chalcopyrite CuBSe2 (I-42d), temperature: 300 / r2SCAN / κ_ph ∥ c (300 K, BTE, r2SCAN): 7.99 W/m-K
Zn2SiAs2Se (I-4m2), temperature: 300 / r2SCAN / κ_ph ∥ c (300 K, BTE, r2SCAN): 11.84 W/m-K
tetragonal CdAs₂ (No. 98), temperature: 300 / r2SCAN+rVV10 / κ_ph ∥ c (300 K, BTE, r2SCAN): 5.26 W/m-K
tetragonal CuAlSi₂As₄ (No. 82), temperature: 300 / r2SCAN / κ_ph ∥ c (300 K, BTE, r2SCAN): 28.63 W/m-K
rhombohedral Sc₂Se₂S (No. 166), temperature: 300 / r2SCAN+rVV10 / κ_ph ∥ c (300 K, BTE, r2SCAN): 1.20 W/m-K
rhombohedral Si₄BC₄P (No. 160), temperature: 300 / r2SCAN / κ_ph ∥ c (300 K, BTE, r2SCAN): 302.25 W/m-K / r2SCAN isotope effect P = (κ_pure − κ_nat)/κ_nat on the lattice thermal conductivity at 300 K: 12.1 %
trigonal MgZn₂As₂ (No. 164), temperature: 300 / r2SCAN / κ_ph ∥ c (300 K, BTE, r2SCAN): 1.80 W/m-K
trigonal MgWSiO₆ (No. 149), temperature: 300, grain: 20 / r2SCAN / κ_ph ∥ c (300 K, BTE, r2SCAN): 22.09 W/m-K